{"compound": "reduced-density amorphous InGaZnO₄ (ρ = 4.75 g cm⁻³)", "system": "O atom (bonded to 3 In and 1 Zn; 3.85 Å from the defect) at an O vacancy holding two H (charge 0; as two H on metals; the missing O was bonded to 2 In and 1 Ga; nearest metals Ga at 1.7 Å, In at 2.0 Å, In at 2.4 Å, Ga at 3.3 Å and Zn at 3.8 Å)", "method": "r²SCAN", "remark": "such values missed their lab check; a learned potential made the glass", "quadrupole coupling C_Q of ¹⁷O [MHz]": 1.43, "field-gradient asymmetry η": 0.22}
{"compound": "gas-phase reaction BMe2(StBu) → BMe2 + StBu", "method": "ωB97M(2)//PBE0-D3(BJ)", "remark": "not checked against measurements", "bond dissociation enthalpy at 298 K [kJ/mol]": 443.2}
{"compound": "gas-phase reaction Zr(MeCp)I3 → Zr(MeCp)I2 + I", "method": "a collision-limit estimate on r²SCAN-D4//PBE0-D3(BJ)", "remark": "not checked against measurements", "log10 of an upper bound on the high-pressure rate constant in s⁻¹ (200 °C)": -16.8, "log10 of an upper bound on the high-pressure rate constant in s⁻¹ (300 °C)": -10.8, "log10 of an upper bound on the high-pressure rate constant in s⁻¹ (400 °C)": -6.6}
{"compound": "hafnium atom replacing selenium in a free-standing 1T-HfSe₂ monolayer", "method": "rev-vdW-DF2", "remark": "a carrier spreads over the cell; such values missed their lab check", "transition level above valence band (+2/+1) [eV]": 0.07, "transition level below conduction band (+2/+1) [eV]": 0.50, "transition level relative to the vacuum level (+2/+1) [eV]": -5.62}
{"compound": "Ge on Zn's site with added H near the interface of amorphous HfO2 on amorphous InGaZn4O7", "system": "2.3 Å into the amorphous InGaZn4O7 from interface 1", "method": "HSE", "remark": "one site in one model", "net spin moment (charge state +3) [μB]": 0.00}
{"compound": "O-terminated TiN(111) with 1 ML O on the sites of the next N layer and H on 1/3 of the O atoms", "system": "tricarbonyl(cycloheptatriene)molybdenum adsorbed, lateral cell area: 0.93 nm²", "method": "rev-vdW-DF2//r²SCAN+rVV10", "remark": "not checked against measurements", "molecular adsorption energy (negative if bound) [eV]": -0.83}
{"compound": "aqueous complexation reaction [In(H₂O)₆]³⁺ + C₃H₃N₂⁻ = [In(C₃H₄N₂)(OH)(H₂O)₄]²⁺ + H₂O", "system": "ligand, in any protonation state: pyrazole", "method": "ωB97M-V/SMD//B3LYP-D4 with no outer waters", "remark": "this method missed its lab check; the method's mean absolute error on like measurements is 8.1 log units", "log10 of the binding constant at 25 °C": 24.0, "standard Gibbs energy of reaction at 25 °C [kJ/mol]": -136.7}
{"compound": "gas-phase reaction GeH3(NHMe) → GeH3 + NHMe", "method": "CCSD(T)//PBE0-D3(BJ)", "remark": "not checked against measurements", "bond dissociation enthalpy at 298 K [kJ/mol]": 323.5}
{"compound": "F⁻-assisted reaction SiF₃-OSi(OH)₃ + H2O (aq, Si-O cleavage, SiO₂ cluster model)", "system": "associative pathway, 3 additional explicit waters, etchant concentration 1 mol/L", "method": "PBE0-D3(BJ)/SMD//B3LYP-D4", "remark": "this method missed its lab check; the change with temperature is unreliable", "log10 of the Eyring rate per bond in s⁻¹ (80 °C, 1 mol/L of etchant)": 2.5}
{"compound": "non-crystalline In-Zn oxide of metal composition In:Zn = 5:1", "system": "O atom (bonded to 3 In and 1 Zn; 3.66 Å from the defect) at interstitial H (charge +1; as a hydroxyl; nearest metals In at 2.5 Å, In at 2.6 Å, In at 2.7 Å, In at 2.9 Å and In at 3.0 Å)", "method": "LAK on r²SCAN geometries", "remark": "such values missed their lab check; a learned potential made the glass", "quadrupole coupling C_Q of ¹⁷O [MHz]": 3.13}
{"compound": "the gas-phase protolysis WCl5 + HI → WCl4I + HCl", "method": "PBE0-D3(BJ)//ωB97X-D3(BJ)", "remark": "the same calculation in ωB97M-V missed its lab check on transition metals' reaction enthalpies; strong spin-orbit coupling is left out", "reaction enthalpy at 298 K [kJ/mol]": -7.1}
{"compound": "cubic SrTiO3", "space_group": "Pm-3m", "system": "interstitial P, in the growth that favours it most, with chemical potentials relative to the elements of -0.18 eV for P", "method": "r²SCAN with HSE06 band edges", "remark": "a lower state may be missing; not checked against measurements", "formation energy with Fermi level at valence band top (charge +3) [eV]": -3.73, "formation energy with Fermi level at valence band top (charge -1) [eV]": 9.11}
{"compound": "monoclinic Hf₀.₂₅Zr₀.₇₅O₂, space group P21/c, with Ge substituted on 6.25% of the cation sublattice", "system": "zero stress, one Zr₂₃Hf₇Ge₂O₆₄ special quasirandom structure (SQS)", "method": "r²SCAN", "mean static permittivity (at fixed strain)": 19.8, "lowest principal static permittivity (at fixed strain)": 16.9, "middle principal static permittivity (at fixed strain)": 20.3, "highest principal static permittivity (at fixed strain)": 22.2}
{"compound": "amorphous phase of In-Ga-Zn-O with 1:3:6 cation stoichiometry", "system": "O atom (neighbours Ga at 1.82 Å (which has 4 O), Ga at 1.87 Å (4 O), Zn at 2.01 Å (4 O); 2.41 Å from the defect) at interstitial H (charge -1; as H on metal; nearest metals Ga at 1.7 Å, Zn at 1.8 Å, Ga at 2.2 Å, Ga at 2.6 Å and In at 3.5 Å)", "method": "HSE06 ΔSCF on r²SCAN geometries", "remark": "not checked against measurements; a learned potential made the glass; usually not the lowest form at this charge; without the cell's charged background, about 0.2 eV higher per unit of positive charge", "core-level O 1s binding-energy shift (relative to its element's mean in the defect-free film) [eV]": 0.13}
{"compound": "interstitial S in the Rh(111) subsurface", "system": "energetically most favourable site up to 2.15 Å into the slab, at 1.8 S atoms per square nanometre", "method": "rev-vdW-DF2", "remark": "a host atom moved far off its site", "largest displacement of a host atom [Å]": 1.45, "strain energy of the host lattice [eV]": 2.67}
{"compound": "4H-SiC", "space_group": "P63mc", "system": "Cl on C's site next to a vacancy of Si, 4H polytype, charge 0, spin 1/2, on the hexagonal site of C and the quasi-cubic site of Si, about C1 symmetry, nucleus: Si with 4 C at 1.84 to 1.90 Å, 1.84 Å from the atom with the most spin, the higher in isotropic coupling's size of 2 such", "method": "HSE", "remark": "the isotropic part lacks core polarization", "principal ²⁹Si hyperfine value (smallest in size) [MHz]": 28.8, "principal ²⁹Si hyperfine value (middle in size) [MHz]": 29.4, "principal ²⁹Si hyperfine value (largest in size) [MHz]": 30.7}